Hf3Al5 (Pmmm, orthorhombic), using the Hf3Ga5 cell parameters by DFT (r2SCAN) -> density of electronic states g(E) within roughly 0.2 eV on either side of the Fermi level 0.450 states/eV per atom
W3Mo2N5 (Cm, monoclinic) by WC -> density of electronic states g(E) within roughly 0.2 eV on either side of the Fermi level 0.528 states/eV per atom
CuTe5 (Cmmm, orthorhombic) by DFT (LDA) -> density of electronic states g(E) within roughly 0.2 eV on either side of the Fermi level 0.358 states/eV per atom
YRuZn4 (F-43m) by DFT (PBEsol) -> density of electronic states g(E) within roughly 0.2 eV on either side of the Fermi level 0.617 states/eV per atom
1T-CrTe2, using the NbTe2 cell parameters by r²SCAN+SOC -> density of electronic states g(E) within roughly 0.2 eV on either side of the Fermi level 0.443 states/eV per atom, largest local magnetic moment (spin contribution) 3.086 μ_B, maximum absolute m_orb over all atomic sites 0.004 μ_B
IrSn2 (I4/mcm, tetragonal), using the CoSn2 cell parameters by DFT (PBEsol) -> density of electronic states g(E) within roughly 0.2 eV on either side of the Fermi level 0.299 states/eV per atom
Co3Pd4Ni (Pmm2, orthorhombic) by DFT (PBEsol) -> density of electronic states g(E) within roughly 0.2 eV on either side of the Fermi level 1.176 states/eV per atom, spin polarisation of the electronic states near the Fermi level -76.91 %, Hill shear modulus 68.59 GPa, Hill-averaged Young's modulus 185.7 GPa, largest local magnetic moment (spin contribution) 1.992 μ_B, ν (Hill average) 0.354
Ti6RuCu (I4/mmm, tetragonal) by rVV10 (remark: doubtful: the average over energy may be far from the value at the Fermi level itself, and can even change the other way) -> density of electronic states g(E) within roughly 0.2 eV on either side of the Fermi level 1.012 states/eV per atom
Sr2Au3Ag4 (Fmmm, orthorhombic), uniaxial ε_[001] = +1.5%, ε_⊥ = 0 by r²SCAN+SOC -> density of electronic states g(E) within roughly 0.2 eV on either side of the Fermi level 0.345 states/eV per atom
V2MoTiN4 (P-6m2, hexagonal) by vdW-DF3-opt1 -> density of electronic states g(E) within roughly 0.2 eV on either side of the Fermi level 0.565 states/eV per atom
Ni2InBi (P4mm, tetragonal) by DFT (r2SCAN) -> density of electronic states g(E) within roughly 0.2 eV on either side of the Fermi level 0.434 states/eV per atom, average Fermi velocity 5.265 10⁵ m/s, elastic constant C11 102.2 GPa, elastic constant C12 85.38 GPa, elastic constant C13 88.00 GPa, elastic constant C33 162.1 GPa
NbZrSTe3 (P3m1) by rev-vdW-DF2 -> density of electronic states g(E) within roughly 0.2 eV on either side of the Fermi level 0.730 states/eV per atom
Fe2P-type Pd2Ge by DFT (r2SCAN) -> density of electronic states g(E) within roughly 0.2 eV on either side of the Fermi level 0.239 states/eV per atom
RuPt6Ag3 (P3m1, trigonal) by DFT (r2SCAN) -> density of electronic states g(E) within roughly 0.2 eV on either side of the Fermi level 0.927 states/eV per atom
Zr4NiIrGe2Si2 (Cm) by BEEF-vdW -> density of electronic states g(E) within roughly 0.2 eV on either side of the Fermi level 0.513 states/eV per atom
TiVSTe3 (P3m1), on the lattice of TiTaSTe3 by optB86b-vdW -> density of electronic states g(E) within roughly 0.2 eV on either side of the Fermi level 0.667 states/eV per atom, spin polarisation of the electronic states near the Fermi level 50.95 %, largest local magnetic moment (spin contribution) 1.378 μ_B
YNi2Ga (P63/mmc, hexagonal), -4.5% (0001) biaxial strain, out-of-plane dimension fixed by BEEF-vdW -> density of electronic states g(E) within roughly 0.2 eV on either side of the Fermi level 0.584 states/eV per atom, E_strain 65.77 meV atom⁻¹, mean biaxial stress (tension positive) -15.15 GPa
KNi2Se2 (I4/mmm, tetragonal) by DFT (LDA) -> density of electronic states g(E) within roughly 0.2 eV on either side of the Fermi level 1.075 states/eV per atom
PtTaNbTe6 (Cm), -3% biaxial strain in the (001) plane by r²SCAN+rVV10 -> density of electronic states g(E) within roughly 0.2 eV on either side of the Fermi level 0.200 states/eV per atom, E_strain 12.41 meV atom⁻¹, mean biaxial stress (tension positive) -2.596 GPa
Ca4Ir2Co2AlGa (C2, monoclinic) by optPBE-vdW -> density of electronic states g(E) within roughly 0.2 eV on either side of the Fermi level 0.628 states/eV per atom, spin polarisation of the electronic states near the Fermi level -13.34 %, largest local magnetic moment (spin contribution) 0.768 μ_B
InBAs2 (P3m1, trigonal) by DFT (LDA) -> density of electronic states g(E) within roughly 0.2 eV on either side of the Fermi level 0.148 states/eV per atom
TaTiMn4B2 (Amm2, orthorhombic), +0.8% strain applied along the [100] axis by DFT (PBEsol) -> density of electronic states g(E) within roughly 0.2 eV on either side of the Fermi level 0.878 states/eV per atom, spin polarisation of the electronic states near the Fermi level -11.91 %, largest local magnetic moment (spin contribution) 0.290 μ_B, E_strain 0.814 meV atom⁻¹, axial stress under uniaxial loading (tensile positive) 3.304 GPa
Ti7AlN2 (Fm-3m) by DFT (LDA) -> density of electronic states g(E) within roughly 0.2 eV on either side of the Fermi level 0.969 states/eV per atom, Hill shear modulus 88.73 GPa, Hill-averaged Young's modulus 229.5 GPa, elastic constant C11 306.2 GPa, elastic constant C12 124.8 GPa, elastic constant C44 87.45 GPa
Ta2Au3 (I4/mmm, tetragonal), -1% strain applied along the [100] axis by DFT (r2SCAN) -> density of electronic states g(E) within roughly 0.2 eV on either side of the Fermi level 0.543 states/eV per atom, E_strain 1.324 meV atom⁻¹, axial stress under uniaxial loading (tensile positive) -2.184 GPa